Calculated properties

According to r²SCAN+rVV10, a trigonal SrMg$_2$Sb$_2$(0001)/cubic BaSnO$_3$(110) stack has a work of separation (WoS) of 1.17 J m⁻², a minimum atom–atom distance between film and substrate of 1.92 angstrom and an interface dipole potential of -0.518 eV.
At the r²SCAN+rVV10 level, the NbOI$_2$ bilayer shows a reversible work of separation per unit interface area of 0.249 J m⁻², an interfacial shear stiffness of 17.4 GPa/nm and a vdW gap between facing atomic planes of 2.84 angstrom.
At the r²SCAN+rVV10 level, a hexagonal YSF(0001)/rhombohedral CdCl$_2$(0001) stack shows a work of separation (WoS) of 0.301 J m⁻², a minimum atom–atom distance between film and substrate of 3.05 angstrom and an interface dipole potential of 0.643 eV.
According to r²SCAN+rVV10, a monoclinic Nb$_2$O$_5$(100)/hexagonal perovskite Ba$_5$Nb$_4$O$_{15}$(0001) stack has a work of separation (WoS) of 0.768 J m⁻², a minimum atom–atom distance between film and substrate of 2.05 angstrom and an interface dipole potential of 2.15 eV.
According to r²SCAN+rVV10, a cubic CaS(100)/cubic BaO(100) stack, coincidence cell 2 has a work of separation (WoS) of 0.426 J m⁻², a minimum atom–atom distance between film and substrate of 2.24 angstrom and an interface dipole potential of 1.20 eV.
At the r²SCAN+rVV10 level, a cubic YN(100)/hexagonal InGaO$_3$(10$\bar{1}$2) stack shows a work of separation (WoS) of 1.71 J m⁻², a minimum atom–atom distance between film and substrate of 2.19 angstrom and an interface dipole potential of -2.63 eV.
According to r²SCAN+rVV10 with HSE06 band edges, a film of rhombohedral RbDyS$_2$(10$\bar{1}$4) on cubic BaSnO$_3$(110) (remark: 4f levels left out) has a valence band step from BaSnO$_3$ to RbDyS$_2$ of 2.29 eV and a conduction band step from BaSnO$_3$ to RbDyS$_2$ of 2.85 eV.
According to r²SCAN, a (001)-oriented delta′-Ti$_2$N surface [I4$_1$/amd, No. 141] has a surface formation energy of 2.06 J m⁻².
According to r²SCAN+rVV10, a trigonal CaZn$_2$P$_2$(0001)/rhombohedral KHoS$_2$(0001) stack has a work of separation (WoS) of 0.321 J m⁻², a minimum atom–atom distance between film and substrate of 3.29 angstrom and an interface dipole potential of 1.60 eV.
According to r²SCAN+rVV10 with HSE06 band edges, a film of monoclinic La$_2$Si$_2$O$_7$(001) on orthorhombic GeSe(100) has a valence band step from GeSe to La$_2$Si$_2$O$_7$ of -2.56 eV and a conduction band step from GeSe to La$_2$Si$_2$O$_7$ of 3.06 eV.
At the r²SCAN+rVV10 with HSE06 band edges level, P-3m1 SrMg2As2(0001) on R-3m YOF(0001), fit 3 shows a valence band step from YOF to SrMg$_2$As$_2$ of 4.56 eV and a conduction band step from YOF to SrMg$_2$As$_2$ of -0.245 eV.
At the r²SCAN+rVV10 level, a hexagonal V$_2$AlC(0001)/cubic PbS(100) stack, coincidence cell 3 (remark: this method failed a lab check: work of separation) shows a work of separation (WoS) of 3.10 J m⁻².
According to r²SCAN+rVV10, an orthorhombic InGaN$_2$(100) [wurtzite (11-20)]/cubic ZnS(110) stack has a work of separation (WoS) of 0.828 J m⁻², a minimum atom–atom distance between film and substrate of 1.93 angstrom and an interface dipole potential of -1.30 eV.
At the a dielectric-dependent hybrid + SOC level, β-Al0.25Ga1.75O3/β-In0.25Ga1.75O3 on β-Al0.5In0.25Ga1.25O3(001) shows a conduction band step from β-Al$_{0.25}$Ga$_{1.75}$O$_3$ to β-In$_{0.25}$Ga$_{1.75}$O$_3$ of -0.332 eV, a calculated energy gap of β-Al$_{0.25}$Ga$_{1.75}$O$_3$ of 5.15 eV and a calculated energy gap of β-In$_{0.25}$Ga$_{1.75}$O$_3$ of 4.83 eV.
According to r²SCAN+rVV10, a hexagonal InGaO$_3$(11$\bar{2}$0)/cubic InP(110) stack has a work of separation (WoS) of 1.27 J m⁻², a minimum atom–atom distance between film and substrate of 2.10 angstrom and an interface dipole potential of -0.300 eV.
At the r²SCAN level, tetragonal Au1 Ni1 Ti1 [I4mm, No. 107] shows a bulk modulus of 182 GPa.